Calculated properties

Q: What does OFR2 give for HfTiIr₄Zn₂ [P4/mmm, tetragonal] (P4/mmm ordering, 100% unlike pairs)?
A: The density of states within about 0.4 eV of the Fermi level is 0.239 states/eV per atom.